Simulation summary

1. amorphous InGaZnO4 (cooled at 270 K/ps), Ga atom (bonded to 5 O; 3.38 Å from the defect) at interstitial H (charge -1; as H on metal; nearest metals Ga at 1.7 Å, In at 2.0 Å, In at 2.7 Å, Ga at 3.1 Å and Ga at 3.1 Å): r2SCAN (remark: such values missed their lab check; a learned potential made the glass; usually not the lowest form at this charge) ⁷¹Ga quadrupole coupling C_Q (eQV_zz/h) 16.5 MHz, asymmetry parameter of the nuclear quadrupole interaction 0.88